First-principles data

reaction Ni(dmap)2* → Ni(CH3N(CH3)CH2C(CH3)O)(dmap)* + H* on Al/Ni-terminated NiAl(110) precovered with 1.2 dmap per nm², 1.64 nm² cell, dmap: 1-dimethylamino-2-propoxide by rev-vdW-DF2 (remark: this method missed its lab check on clean surfaces' barriers; the layer has a lower arrangement that the search missed; the search may have missed a lower arrangement of the layer; any barrier to entering the layer is left out) => transition-state energy referenced to the vapour-phase reactant -0.18 eV
monoclinic hafnium(IV) oxide, hafnium-site magnesium next to hafnium-site tantalum, charge 0, spin 1/2, about C1 symmetry, nucleus: O with 3 Hf at 2.03 to 2.15 Å, 2.81 Å from the atom with the most spin by HSE06 (remark: this charge is never the stable one) => p contribution to the site's PAW-sphere spin magnetisation 0.033 electrons